r2SCAN+U gives LiVMoCl6 (R3) a net magnetic moment μ of 0.7 μB per atom.